DFT results

formula & symmetry & theory & remark & result \\
\hline
C$_{18}$H$_{16}$ClN$_3$O$_2$ & P$\bar{1}$ & HSE06 & - & calculated least direct gap 3.93 eV; calculated band gap with spin-orbit coupling 3.87 eV \\
ScNiAu2 & I-4m2 & r2SCAN & - & mean interband ε2 from 800 to 2500 nm 15 \\
monoclinic Cu5AsBr12 & C2/m & r2SCAN+U+rVV10 & Some of its fitted couplings may be false, so none of these values can be relied on & Curie Weiss temperature -2.2 K \\
KLiMnO2 & C2/m & r2SCAN+U & - & largest spin moment within a sphere 3.90 μB \\
SnMg$_2$YN & P4/mmm & r2SCAN & - & plasma frequency 0.98 eV; rms Fermi velocity 4.05 ×10⁵ m/s; resistivity times mean free path 239 ×10⁻¹⁶ Ω m²; lowest plasma frequency 0.37 eV; highest plasma frequency 1.17 eV; resistivity times mean free path along best axis 173 ×10⁻¹⁶ Ω m² \\
Pt$_2$NiMg$_8$ & C2/m & r2SCAN & - & width of hyperbolic range 0.00 eV; mean interband ε2 from 800 to 2500 nm 40 \\
HoPt$_{2}$Si$_{2}$ (holmium platinum silicide) & P4/nmm & r2SCAN & - & resistivity times mean free path along worst axis 19.4 ×10⁻¹⁶ Ω m² \\
ordered Sr$_{2}$CuW$_{0.5}$Mo$_{0.5}$O$_{6}$ & P4/m & r2SCAN+U & - & sizes of spin moments (with spin-orbit coupling, Cu) 0.72 μB \\
MnNb$_2$Ti & I4/mmm & r2SCAN & - & mean Bader charge (Ti) 1.11 e; mean Bader charge (Nb) -0.05 e; mean Bader charge (Mn) -1.01 e \\
CuAgLiCl$_4$ & Imma & HSE06 & - & calculated band gap 1.93 eV \\
Mo$_2$Ca$_2$Sr$_3$BaO$_{12}$ & R3m & r2SCAN & - & nearest neighbours (Mo–O) 1.90 Å; nearest neighbours (Ca–O) 2.21 Å; nearest neighbours (Sr–O) 2.72 Å; nearest neighbours (Ba–O) 2.92 Å \\
PuPa$_2$K$_2$Se$_6$ & C2/m & r2SCAN+rVV10 & - & states at the Fermi level per eV per atom of its element (Pa 6d) 0.24; states at the Fermi level per eV per atom of its element (Pa 5f) 1.00; states at the Fermi level per eV per atom of its element (Pu 6d) 0.17; states at the Fermi level per eV per atom of its element (Pu 5f) 1.14; states at the Fermi level per eV per atom of its element (Se 4p) 0.020 \\